Simulation summary

- 3R-MoS2 in R3m, Mg on Mo's site: r²SCAN+rVV10 with HSE06 band edges upper limit of the stable charge-state range 0.00 e
- CuAu-I Ga0.5Al0.5As, antimony on the aluminum site, ordered phase of the alloy: HSE06 upper limit of the stable charge-state range 2 e, lowest thermodynamically stable charge state 0.00 e
- hexagonal lanthanum(III) oxide, boron on the oxygen site, Wyckoff 1a site, coordinated by 6 La and 6 O, mean neighbour distance 2.94 Å: r²SCAN with HSE06 band edges (remark: a further charge may be stable) upper limit of the stable charge-state range 5 e, lowest thermodynamically stable charge state -3 e
- alpha-Si3N4 in P31c, Zn on Si's site, on the 6c site with 4 N neighbours at a mean 1.73 Å: r²SCAN with HSE06 band edges (remark: a further charge may be stable) upper limit of the stable charge-state range 0.00 e, lowest thermodynamically stable charge state -2 e
- 2H-molybdenum(IV) selenide, hydrogen on the selenium site: r²SCAN+rVV10 with HSE06 band edges (remark: this method missed its lab check) upper limit of the stable charge-state range 1 e, lowest thermodynamically stable charge state -1 e
- cuprite (dicopper oxide), silicon on the copper site: HSE06 (remark: a further charge may be stable; a charge may not be stable) upper limit of the stable charge-state range 2 e
- monoclinic hafnium dioxide in #14, vanadium on the hafnium site: DD-RSH-CAM (remark: this method missed its lab check) upper limit of the stable charge-state range 1 e, lowest thermodynamically stable charge state -2 e
- 3C-carborundum in #216, potassium on the carbon site: HSE06 upper limit of the stable charge-state range 4 e, lowest thermodynamically stable charge state 0.00 e
- elemental silicon (Si), substitutional thallium dopant: r²SCAN with HSE06 band edges (remark: a further charge may be stable; this method missed its lab check) upper limit of the stable charge-state range 0.00 e, lowest thermodynamically stable charge state -1 e
- zinc-blende Ge0.5Si0.5 in #216, cobalt at an interstitial site: r²SCAN with HSE06 band edges (remark: a lower state may be missing) upper limit of the stable charge-state range 1 e
- IGZO (ZnInGaO4) in #160, chromium at an interstitial site: r²SCAN with HSE06 band edges (remark: a lower state may be missing; a charge may not be stable; the carriers may be the host's own; the guest may have taken a host atom's site; a further charge may be stable) upper limit of the stable charge-state range 5 e
- corundum-type gallia, zinc on the gallium site: r²SCAN with HSE06 band edges (remark: this method missed its lab check) upper limit of the stable charge-state range 1 e, lowest thermodynamically stable charge state -1 e
- anatase titanium(IV) oxide in #141, rhenium on the titanium site: r²SCAN with HSE06 band edges upper limit of the stable charge-state range 3 e, lowest thermodynamically stable charge state 0.00 e
- Al7BN8 in #8, carbon at an interstitial site, ordered phase of the alloy: r²SCAN with HSE06 band edges (remark: a lower state may be missing; a further charge may be stable) upper limit of the stable charge-state range 4 e, lowest thermodynamically stable charge state -2 e
- ordered Sc0.125Al0.875N in #8, carbon on the scandium site, ordered phase of the alloy: HSE06 (remark: a further charge may be stable; this method missed its lab check) upper limit of the stable charge-state range 1 e, lowest thermodynamically stable charge state -1 e
- zinc telluride (ZnTe), chromium on the zinc site: HSE06 (remark: a charge may not be stable; this method missed its lab check) upper limit of the stable charge-state range 1 e
- tetragonal barium titanium oxide in #99, silicon on the oxygen site, Wyckoff 1b site, 2-fold coordinated by Ti, mean neighbour distance 2.05 Å: r²SCAN with HSE06 band edges (remark: the perfect host is probably unstable at 0 K; a further charge may be stable) upper limit of the stable charge-state range 4 e, lowest thermodynamically stable charge state 0.00 e
- ordered In0.125Al0.875N in #8, chromium on the aluminum site, chemically ordered alloy, 4b site, 4 N neighbors, mean bond length 1.89 Å: r²SCAN with HSE06 band edges (remark: a charge may not be stable; this method missed its lab check) upper limit of the stable charge-state range 3 e
- ferroelectric lithium metatantalate, germanium on the lithium site: r²SCAN with HSE06 band edges (remark: a further charge may be stable) upper limit of the stable charge-state range 3 e, lowest thermodynamically stable charge state 1 e
- zinc-blende boron monoarsenide, chromium at an interstitial site: DD-RSH-CAM (remark: a lower state may be missing; this method missed its lab check) upper limit of the stable charge-state range 1 e, lowest thermodynamically stable charge state 0.00 e
- α-quartz germanium oxide in #152, arsenic on the oxygen site: DD-RSH-CAM (remark: this method missed its lab check) upper limit of the stable charge-state range 5 e, lowest thermodynamically stable charge state -1 e
- cassiterite (tin(IV) oxide), lithium at an interstitial site: r²SCAN with HSE06 band edges (remark: a lower state may be missing) upper limit of the stable charge-state range 1 e, lowest thermodynamically stable charge state 0.00 e
- alpha-tellurium(IV) oxide in #92, hydrogen on the oxygen site: r²SCAN with HSE06 band edges (remark: this method missed its lab check) upper limit of the stable charge-state range 1 e, lowest thermodynamically stable charge state -1 e
- aluminium nitride (AlN), iron at an interstitial site: DD-RSH-CAM (remark: a lower state may be missing; this method missed its lab check) upper limit of the stable charge-state range 3 e, lowest thermodynamically stable charge state 0.00 e